First-principles data

1. cubic Ti3Mn4Cr intermetallic [Im-3m]: MACE-MPA-0 (machine-learned potential) ΔHf -0.23 eV/atom
2. orthorhombic Mg3La2YAg3 intermetallic [Amm2]: LAK (remark: doubtful: it includes the strain energy of another functional's geometry) ΔHf -0.20 eV/atom
3. La2PSe [C2/c]: DFT (PBEsol) ΔHf -1.87 eV/atom
4. tetragonal AgCuAl intermetallic [I4mm]: r²SCAN+D3(BJ) (remark: doubtful: it includes the strain energy of another functional's geometry) ΔHf -0.09 eV/atom
5. orthorhombic Hf3Zr2Mn intermetallic [Cmmm]: HSE06 hybrid DFT (remark: doubtful: it includes the strain energy of another functional's geometry) ΔHf 0.19 eV/atom
6. hexagonal Ti3Ir2NiGa3 intermetallic [P-62m]: DFT (PBEsol) ΔHf -0.77 eV/atom
7. monoclinic Mg3Zn3S4Se2 [Cm]: HSE06 hybrid DFT (remark: doubtful: it includes the strain energy of another functional's geometry) ΔHf -1.22 eV/atom
8. La2NiCuO6 [R-3]: HSE06 hybrid DFT (remark: doubtful: it includes the strain energy of another functional's geometry) ΔHf -2.10 eV/atom
9. Mg2ZnS2Se [Cmc21]: DFT (PBEsol) ΔHf -1.16 eV/atom
10. IrCu3 [P63/mmc]: DFT (PBEsol) ΔHf 0.17 eV/atom
11. monoclinic La6PSb5 [C2/m]: HSE06 hybrid DFT (remark: doubtful: it includes the strain energy of another functional's geometry) ΔHf -1.55 eV/atom
12. SrO3 [Aea2]: r2SCAN meta-GGA ΔHf -1.51 eV/atom